Calculations on a freestanding (100)-oriented tetragonal ZrO2 (P42/nmc) thin film with a thickness of 8 cation layers (Miller indices referred to a 3.6 × 3.6 × 5.2 Å cell, 2 H2O adsorbed per 37 Å² surface cell on each side) with r2SCAN+rVV10 (remark: not checked against measurements) yield a layer-averaged bond length for cation layer 1 (layer 1 outermost, both faces averaged) of 2.125 Å, a layer-averaged bond length for cation layer 2 (layer 1 outermost, both faces averaged) of 2.170 Å, a layer-averaged bond length for cation layer 3 (layer 1 outermost, both faces averaged) of 2.154 Å and a layer-averaged bond length for cation layer 4 (layer 1 outermost, both faces averaged) of 2.157 Å. With r2SCAN+rVV10, we obtain for a vacuum-separated HfO2 (101) slab containing 8 cation planes and constructed from the non-centrosymmetric orthorhombic structure (space group Pca2_1) (polar axis along c, 3 H2O adsorbed on each surface per 36 Å² cell) (remark: not checked against measurements; it may have no barrier to the lower form; only metastable) an average bond distance in metal layer 1 counting from the positively polarised surface of 2.113 Å, an average bond distance in metal layer 2 counting from the positively polarised surface of 2.115 Å, an average bond distance in metal layer 3 counting from the positively polarised surface of 2.123 Å, an average bond distance in metal layer 4 counting from the positively polarised surface of 2.120 Å, an average bond distance in metal layer 5 counting from the positively polarised surface of 2.123 Å and an average bond distance in metal layer 6 counting from the positively polarised surface of 2.119 Å. Calculations on a free-standing (110) film of 4 cation layers cut from rutile (P42/mnm) TiO2 (2×1 cell, with 2 HCl taken up on each face per 38 Å² cell) with r2SCAN+rVV10 (remark: not checked against measurements) yield a layer-averaged bond length for cation layer 1 (layer 1 outermost, both faces averaged) of 1.986 Å and a layer-averaged bond length for cation layer 2 (layer 1 outermost, both faces averaged) of 1.951 Å. With r2SCAN+rVV10, we obtain for an unsupported 8-cation-layer Hf0.5Zr0.5O2 (-101) slab cleaved from the monoclinic P21/c phase (layered Hf/Zr ordering, 4 adsorbed H2O per face, 35 Å² surface cell) (remark: not checked against measurements) a layer-averaged bond length for cation layer 1 (layer 1 outermost, both faces averaged) of 2.134 Å, a layer-averaged bond length for cation layer 2 (layer 1 outermost, both faces averaged) of 2.131 Å, a layer-averaged bond length for cation layer 3 (layer 1 outermost, both faces averaged) of 2.132 Å and a layer-averaged bond length for cation layer 4 (layer 1 outermost, both faces averaged) of 2.133 Å. Calculations on free-standing rs-ZnO(110) (bulk space group Fm-3m, thickness of 9 cation layers) (uncovered surfaces) with r2SCAN+rVV10 (remark: not checked against measurements) yield a layer-averaged bond length for cation layer 1 (layer 1 outermost, both faces averaged) of 2.073 Å, a layer-averaged bond length for cation layer 2 (layer 1 outermost, both faces averaged) of 2.105 Å, a layer-averaged bond length for cation layer 3 (layer 1 outermost, both faces averaged) of 2.134 Å, a layer-averaged bond length for cation layer 4 (layer 1 outermost, both faces averaged) of 2.127 Å and a layer-averaged bond length for cation layer 5 (layer 1 outermost, both faces averaged) of 2.131 Å. Calculations on a free-standing (100) film of 6 cation layers cut from β (C2/m) Ga2O3 (indexed on a 12.2 × 3.0 × 5.8 Å cell, 2×1 cell, with 1 × (3 O replaced by 2 N) on each face per 35 Å² cell) with r2SCAN+rVV10 (remark: not checked against measurements) yield a layer-averaged bond length for cation layer 1 (layer 1 outermost, both faces averaged) of 1.886 Å, a layer-averaged bond length for cation layer 2 (layer 1 outermost, both faces averaged) of 1.930 Å and a layer-averaged bond length for cation layer 3 (layer 1 outermost, both faces averaged) of 1.930 Å. With r2SCAN+rVV10, we obtain for a free-standing (10-10) film of 6 cation layers cut from wurtzite (P63mc) GaN (2×1 cell, with 2 NH3 taken up on each face per 33 Å² cell) (remark: not checked against measurements) a layer-averaged bond length for cation layer 1 (layer 1 outermost, both faces averaged) of 1.940 Å, a layer-averaged bond length for cation layer 2 (layer 1 outermost, both faces averaged) of 1.948 Å and a layer-averaged bond length for cation layer 3 (layer 1 outermost, both faces averaged) of 1.948 Å. With r2SCAN+rVV10, we obtain for the 6-cation-layer free-standing (001) slab of C2/m θ-Al2O3 (hkl for a 11.8 × 2.9 × 5.6 Å cell, ε_biax = +2%, bare) (remark: not checked against measurements) a layer-averaged bond length for cation layer 1 (layer 1 outermost, both faces averaged) of 1.762 Å, a layer-averaged bond length for cation layer 2 (layer 1 outermost, both faces averaged) of 1.802 Å and a layer-averaged bond length for cation layer 3 (layer 1 outermost, both faces averaged) of 1.860 Å. Calculations on free-standing rs-AlN(110) (bulk space group Fm-3m, thickness of 3 cation layers) (uncovered surfaces) with r2SCAN+rVV10 (remark: not checked against measurements) yield a layer-averaged bond length for cation layer 1 (layer 1 outermost, both faces averaged) of 1.983 Å and a layer-averaged bond length for cation layer 2 (layer 1 outermost, both faces averaged) of 1.997 Å. Calculations on a free-standing (100) film of 6 cation layers cut from rutile (P42/mnm) SnO2 (bare) with r2SCAN+rVV10 (remark: not checked against measurements) yield a layer-averaged bond length for cation layer 1 (layer 1 outermost, both faces averaged) of 2.046 Å, a layer-averaged bond length for cation layer 2 (layer 1 outermost, both faces averaged) of 2.061 Å and a layer-averaged bond length for cation layer 3 (layer 1 outermost, both faces averaged) of 2.062 Å.